With a fit to the RPA's screening (on r²SCAN's bands), we obtain for beta-berlinite (aluminum orthophosphate) an inverse range of the screening of 1.35 Å⁻¹.
With a fit to the RPA's screening (on r²SCAN's bands), we obtain for Ca6ClF2N3 (P-3m1) an inverse range of the screening of 1.34 Å⁻¹.